First-principles data

crystal & symmetry & system & theory & remark & electron effective mass [electron masses] & measured \\
\hline
SiO2 (silica) & I4_1/amd & - & PW91 & - & 0.42 & SiO2 (amorphous): electron mass 0.5 m_e (film, tunnelling effective mass, thermally grown thin oxide, Fowler-Nordheim tunnelling) \\
PbSbAsO6 & P312 & - & LAK & - & 0.39 & - \\
BiTeI (bismuth telluroiodide) & P6_3mc & 2D sheet, 2-layer slab & PBE+D3(BJ) & - & 0.31 & - \\
2H-WSSe & P6_3mc & 2D sheet, 1L nanosheet & DFT-PBE & - & 0.32 & - \\
Sr2HfTiO6 & I4/m & - & DFT-PBEsol & doubtful & 0.77 & - \\
GeS2 (germanium disulfide) & P4_2/nmc & 2D sheet, 2-layer slab & PBE+D3(BJ) & - & 0.26 & - \\
WMoS2Se2 & Cm & 2D sheet, 2-layer slab & TPSS & doubtful & 0.83 & - \\
2H-tungsten ditelluride & - & 2D sheet, 1L nanosheet & rVV10 & - & 0.32 & - \\
Mo2WSn6 & C222 & - & DFT (r2SCAN) & doubtful: the gap is so narrow that the bands may be inverted & 0.47 & - \\
δ-gallium selenide & P6_3mc & 2D sheet, 4-layer slab & DFT (LDA) & - & 0.12 & - \\
Sc2TaNbO8 & Cm & - & DFT-PBE & doubtful & 2.01 & - \\
2H-tungsten disulfide & P6_3/mmc & 2D sheet, 3-layer slab & rev-vdW-DF2 & - & 0.59 & - \\
BiSb3S6 & Cm & - & GLLB-SC & - & 0.34 & - \\
Cs2Pb2Cl3Br3 & Amm2 & - & SCAN & - & 0.26 & - \\
Li2CdSiO4 & C222_1 & - & revTPSS & - & 0.46 & - \\
Mg2CdZnO4 & Amm2 & - & DFT-PBE & - & 0.26 & - \\